With PBE0-1/3, we obtain for aluminum titanium tin oxide (Al4TiSnO10) in Amm2, #38 a lowest Γ-point phonon frequency excluding acoustic modes (imaginary reported as negative) of 137.7 cm-1.
With PBEsol on HSE06 bands + spin-orbit coupling, we obtain for barium phosphide (BaP3) in C2/m, #12 (+2% biaxial strain in the (100) plane) a directionally averaged electron mobility at 300 K of 68.16 cm²/Vs, a mean electron mobility in the plane of strain at 300 K of 80.33 cm²/Vs, a μn (300 K, normal to strain plane) of 43.81 cm²/Vs, an isotropically averaged hole mobility (T = 300 K) of 32.96 cm²/Vs, a mean in-plane hole mobility at 300 K (plane of strain) of 37.37 cm²/Vs and a μh,⊥ (⊥ to strained plane, T = 300 K) of 24.13 cm²/Vs.
Calculations on Ba2PtCu in R3m with SevenNet-0 (machine-learned potential) (remark: without LO-TO splitting) yield a maximum zone-center phonon frequency (no LO-TO splitting) of 155 cm-1.
Calculations on zinc tungsten nitride (ZnWN2) in P63/mmc, #194 with LDA (remark: doubtful: the gap is so narrow that the bands may be inverted) yield a harmonic mean of the directional hole effective masses of 0.661 m₀.
With GGA-PBEsol, we obtain for intermetallic LaLuScCu3 in I4/mmm, #139 a lowest Γ-point phonon frequency excluding acoustic modes (imaginary reported as negative) of 30.26 cm-1.
With HISS, we obtain for Hf5Hg in P4/mmm an atomic volume of 22.3 Å³/atom.
Calculations on intermetallic V3AgCu in I4mm, #107 with r2SCAN+SOC yield an atomic volume of 13.6 Å³/atom.
Calculations on strontium calcium titanium oxide (SrCaTi2O6) in R3, #146 with HSE yield a computed band gap of 5.34 eV.